Simulation summary

compound, symmetry, method, remark, ratio of bulk to shear moduli (K/G), compressional wave velocity [km s⁻¹], shear sound velocity [km s⁻¹], mean sound velocity vm [km s⁻¹], Debye temperature [K], κ_min [W/mK], experiment
Sr6NiRh, "C2/m, no. 12", r2SCAN+rVV10, "metallic, and in good metals electrons carry most of the heat", 1.54, 3.03, 1.79, 1.98, 172, 0.31, -
Y6AsS5, "C2/m, no. 12", r2SCAN, "metallic, and in good metals electrons carry most of the heat", 1.87, 5.78, 3.23, 3.60, 384, 0.88, -
Y3Co4B4N3, "I4/mmm, no. 139", r2SCAN, "metallic, and in good metals electrons carry most of the heat", 1.87, 7.56, 4.22, 4.70, 633, 1.8, -
Ag2BeSiS4, "I-4, no. 82", r2SCAN, -, 3.16, 5.05, 2.38, 2.68, 299, 0.76, -
TiTa2Ir9, "P4/mmm, no. 123", r2SCAN, "metallic, and in good metals electrons carry most of the heat", 1.58, 5.56, 3.26, 3.61, 440, 1.1, -
Sc4RhPd2Ga, "R-3m, no. 166", r2SCAN, "metallic, and in good metals electrons carry most of the heat", 2.87, 5.09, 2.48, 2.79, 318, 0.82, -
C2H13B11KNO, "C2/m, no. 12", r2SCAN+rVV10, -, 2.22, 4.30, 2.28, 2.55, 358, 1.1, -
Lu4Rh7Ge6, "Im-3m, no. 229", r2SCAN, "metallic, and in good metals electrons carry most of the heat", 1.73, 5.03, 2.87, 3.19, 373, 0.92, -
La3Ir4Ge4, "Immm, no. 71", r2SCAN, "metallic, and in good metals electrons carry most of the heat", 2.56, 4.33, 2.20, 2.46, 268, 0.65, -
CaMg2Zn, Cmcm, r2SCAN, "metallic, and in good metals electrons carry most of the heat", 1.86, 4.95, 2.77, 3.08, 317, 0.70, -
CsAuCl4, "C2/c, no. 15", r2SCAN+rVV10, -, 3.91, 2.07, 0.91, 1.02, 98, 0.22, -
V5Cr4Ga, "P4/mmm, no. 123", r2SCAN, "metallic, and in good metals electrons carry most of the heat", 2.09, 5.48, 2.96, 3.31, 418, 1.1, -
Ti4Mn2In5, "P2/m, no. 10", r2SCAN, "metallic, and in good metals electrons carry most of the heat", 1.49, 4.73, 2.82, 3.12, 349, 0.81, -
Tm2MgGe2, "P4/mbm, no. 127", r2SCAN, "metallic, and in good metals electrons carry most of the heat", 1.27, 4.63, 2.87, 3.17, 340, 0.75, -
Ba3CaTe4, "Cmmm, no. 65", r2SCAN+rVV10, -, 1.73, 3.50, 2.00, 2.23, 193, 0.35, -
YNiCu2Zn, Imm2, r2SCAN, "metallic, and in good metals electrons carry most of the heat", 3.91, 4.52, 1.97, 2.23, 265, 0.75, -
Sr2NBr, "R-3m, no. 166", r2SCAN, -, 1.63, 4.47, 2.60, 2.88, 295, 0.64, -
Sc4Pt3In, "P4/mmm, no. 123", r2SCAN, "metallic, and in good metals electrons carry most of the heat", 3.01, 4.32, 2.07, 2.33, 261, 0.67, -
SrRh6GeSb3, "P-6m2, no. 187", r2SCAN, "metallic, and in good metals electrons carry most of the heat", 2.37, 5.07, 2.64, 2.95, 337, 0.85, -
Nb3Te4, "C2/m, no. 12", r2SCAN, "metallic, and in good metals electrons carry most of the heat", 1.60, 4.10, 2.39, 2.65, 271, 0.58, -
Sc3ZrFe8, "R3m, no. 160", r2SCAN, "metallic, and in good metals electrons carry most of the heat", 1.76, 6.08, 3.46, 3.84, 468, 1.2, -
ScPd, Pnma, r2SCAN, "metallic, and in good metals electrons carry most of the heat", 3.29, 4.72, 2.20, 2.47, 278, 0.72, "ScPd (CsCl type, Pm-3m): Debye temperature = 310 K (calorimetric, extrapolated to 0 K)"
B1 ZnO, -, r2SCAN, -, 2.59, 6.49, 3.27, 3.67, 512, 1.6, "ZnO (P63mc): longitudinal speed of sound = 6350 m/s, transverse speed of sound = 3 km/s, Debye temperature = 415 K"
TaFe4Pt, F-43m, r2SCAN, "metallic, and in good metals electrons carry most of the heat", 2.03, 5.29, 2.88, 3.22, 407, 1.1, -